Simulation summary

compound	symmetry	case	method	lowest optical phonon frequency at Γ (imaginary shown as negative) [cm-1]
Pd3Li	Pm-3m, No. 221	in the Pd3Sn lattice	revPBE	100.7